Computed values

Calculations on the (010) face of VWGe2Si2 (space group Cmmm) (16.1 Å thin film) with DFT-PBE yield a surface energy of 1.65 J/m2.

With DFT (r2SCAN), we obtain for the (110) face of TiNbSi4 (space group F222) (4.1 Å thin film) a surface energy of 2.00 J/m2.